Calculations on Fᵢ in α-quartz SiO₂ (P3₂21, trigonal) (total spin moment of 0 μB in the +1 charge state and 1 μB in the 0 charge state, with a metastable structure in the +1 charge state) with HISS (remark: the same atoms are lower as another defect; one vibration describes it poorly; from an extrapolated curve; such barriers missed their lab check, and real ones can be far lower) yield a classical capture barrier from the configuration-coordinate curves (electron capture at charge +1) of 0.15 eV, a Marcus capture barrier (electron capture at charge +1) of 0.33 eV and a Marcus capture barrier (hole capture at charge 0) of 0.75 eV.
Calculations on Ir_Zr in monoclinic ZrO₂ (P2₁/c, monoclinic) (charge 0, spin 1/2, about C1 symmetry, nucleus: O with 1 Ir at 2.07 Å and 3 Zr at 2.19 to 2.32 Å, 2.07 Å from the atom with the most spin) with DFT-HSE06 yield an isotropic ¹⁷O hyperfine coupling a of -10.8 MHz, an axial ¹⁷O hyperfine coupling b (A∥ = a + 2b) of -8.56 MHz, a quadrupole coupling eQVzz/h of ¹⁷O of -4.24 MHz, a field-gradient asymmetry η of 0.33, a net spin on the atom (in its Voronoi cell) of 0.048 electrons and a net s spin on the atom (in its PAW sphere) of 0.001 electrons.
Calculations on Mo substituting for Al at the Σ5 (310)[001] symmetric tilt grain boundary in θ-CuAl2 (1.1 solute atoms per nm²) with RPBE (remark: not checked against measurements; may include another fault beside the boundary) yield a segregation energy from the same sort of site in bulk CuAl2 (negative if bound) (most stable site) of -0.50 eV.
With DD-RSH-CAM, we obtain for C_Zn in orthorhombic MgZnO₂ (Pmc2₁, orthorhombic) (ordered phase of the alloy) (remark: this charge state isn't settled) a distance from the C atom to its nearest neighbour, O (charge +2) of 1.41 Å, a displacement of the C atom from the lattice site (charge +2) of 0.04 Å, a distance from the C atom to its nearest neighbour, O (charge 0) of 1.27 Å and a displacement of the C atom from the lattice site (charge 0) of 1.43 Å.
With r²SCAN ΔSCF, we obtain for an In atom (neighbours O at 2.14, 2.16, 2.20, 2.23 and 2.25 Å; H at 1.90 Å; nearest metal Zn at 3.00 Å; 1.9 Å from the defect) at an O vacancy holding one H (charge +1; as H on metal; the missing O was bonded to 2 In and 2 Zn; nearest metals Zn at 1.9 Å, In at 2.0 Å, Zn at 2.3 Å, In at 2.4 Å and Zn at 3.3 Å) in amorphous In-Zn-O with In:Zn = 1:2 (remark: not checked against measurements; a learned potential made the glass; without the cell's charged background, about 0.2 eV higher per unit of positive charge) a core-level In 3d binding-energy shift (relative to its element's mean in the defect-free film) of -0.36 eV.
Calculations on the protolytic elimination of CH₄ from W(CH₃)₅Cl + HCl to form W(CH₃)₄Cl₂ in the gas phase with CCSD(T)//ωB97X-D3(BJ) (remark: the same calculation in ωB97M-V missed its lab check on transition metals' reaction enthalpies) yield a reaction enthalpy at 298 K of -132.0 kJ/mol.
Calculations on an O atom (bonded to 2 In, 1 Ga and 1 Zn; 3.87 Å from the defect) at an O vacancy holding one H (charge -1; as H on metal; the missing O was bonded to 1 In, 1 Ga and 1 Zn; nearest metals Zn at 1.7 Å, Ga at 1.7 Å, In at 2.3 Å, In at 2.8 Å and Zn at 3.2 Å) in amorphous In-Ga-Zn-O (In:Ga:Zn = 2:1:3) with DFT-r2SCAN (remark: not checked against measurements; a learned potential made the glass; it may ionize in a larger cell; metals trap two of the electrons, and in HSE06 such forms are almost never as stable as charge +1; without the cell's charged background, about 0.2 eV higher per unit of positive charge; with the core hole its sign may differ) yield an initial-state O 1s binding-energy shift (relative to its element's mean in the defect-free film) of -0.15 eV and an initial-state O 1s binding-energy shift (relative to the same atom without the defect) of 0.03 eV.
Calculations on Be diffusion by exchange with a vacancy in tetragonal TiAlN₂ (I4₁/amd, tetragonal) (ordered alloy, substitutional on the N site, paired with a N vacancy) with DFT-r2SCAN (remark: not checked against measurements; activation energies built on it missed their lab check) yield a migration barrier (along [010]) of 2.40 eV, a upper bound on the migration barrier (in all three dimensions) of 2.46 eV and a top of the highest hop in which the guest moves (above the lowest guest-vacancy pair) of 1.34 eV.
Calculations on the gas-phase metathesis of WBr₅ with SiH₃N(CH₃)₂ to form W(N(CH₃)₂)Br₄ and SiH₃Br with transition-state theory with Eckart tunneling on r²SCAN-D4//ωB97X-D3(BJ) (ωB97X-V for some structures) (remark: not checked against measurements; overstated, as the saddle lies below the reactants; strong spin-orbit coupling is left out) yield a log10 of the rate constant in cm³ molecule⁻¹ s⁻¹ (100 °C, high-pressure limit) of -19.2, a log10 of the rate constant in cm³ molecule⁻¹ s⁻¹ (200 °C, high-pressure limit) of -18.7, a log10 of the rate constant in cm³ molecule⁻¹ s⁻¹ (300 °C, high-pressure limit) of -18.3 and a log10 of the rate constant in cm³ molecule⁻¹ s⁻¹ (400 °C, high-pressure limit) of -18.1.
Calculations on Feᵢ in cubic BN (+1 charge state with 1 unpaired e⁻) with DFT-r2SCAN (remark: rough, as an atom is too loosely held to be harmonic) yield a stretching force constant between Fe and N (the 5th nearest N) of 12.1 eV/Å² and a stretching force constant between Fe and N (the 6th nearest N) of 10.8 eV/Å².
With HISS, we obtain for V_O with 2 Al replacing 2 adjacent Hf near the a-HfO₂/a-InGaZnO₄ interface (a-HfO₂ side of interface 1, d = 5.7 Å) (remark: one site in one model; the defect moves or rebonds away from this site; includes a wider rearrangement of the stack; involves a charge at which the stack's own anions bond to each other; the same calculation in HSE06 missed its lab check) a transition level above valence band of amorphous InGaZnO4 (+4/+3) of 1.92 eV.
With DFT-HSE06, we obtain for Cu_Si in zinc-blende SiGe (F4̄3m, cubic) (ordered alloy, total magnetic moment 1 μB for q = 0 and 0 μB for q = -1) (remark: the spin is unsure; a lower electronic state was found; such energies were too low in their lab check) a vertical emission energy if radiative (electron capture at charge 0) of 0.58 eV and a vertical photoionization energy (hole release from charge 0) of 0.51 eV.